Calculated properties

| compound | symmetry | experiment | method | remark | energy of formation [eV per atom] |
|---|---|---|---|---|---|
| AgAuIn4 | Amm2, orthorhombic | - | MACE-MPA-0 (machine-learned potential) | - | -0.06 |
| RbPbI3 | R-3c, rhombohedral | - | r²SCAN | - | -1.28 |
| Mn4Rh4Ir3RuSi4 | P-43m | - | SCAN+rVV10 | doubtful: it includes the strain energy of another functional's geometry | -0.70 |
| cubic LaAlO3 | Pm-3m, cubic | LaAlO3 (perovskite, R-3c): formation enthalpy = -1801.6 kJ/mol, or -3.7345 eV/atom (298 K) | PBEsol | - | -3.45 |
| La6Sn3Se2 | I4/mmm, tetragonal | - | r²SCAN | - | -1.08 |
| YAlO2S | P4mm | - | r²SCAN | - | -3.11 |
| Mg2SnTe4 | I-42m, tetragonal | - | WC | - | -0.47 |
| SrAuSe2 | C2/m, monoclinic | - | MACE-MPA-0 (machine-learned potential) | - | -1.01 |
| WReS2Te2 | P-3m1, trigonal | - | HSE06+D3(BJ) | doubtful: it includes the strain energy of another functional's geometry | -0.34 |
| Al8PAs5Sb2 | R3m, rhombohedral | - | HSE06 | - | -0.52 |
| Ga3Al5N7Sb | P3m1, trigonal | - | r²SCAN | - | -1.04 |
| Cs3BiO4 | Imm2 | - | r²SCAN | - | -1.38 |